{"compound": "α-cristobalite SiO2(101) surface with 4.9 single silanol groups per nm²", "system": "band of the C-H stretch of CH2 bonded to two C (mixed with the symmetric C-H stretch of CH2 bonded to two C; one mode per cell) at the reacting site after the step O-H* + Ir(EtCp)(cod) → O-Ir(cod)* + EtCpH (cod = 1,5-cyclooctadiene), 1.6 nm² surface cell", "method": "rev-vdW-DF2", "remark": "the product may have lower forms", "⟨d⟩ of the stretching bonds [Å]": 1.108}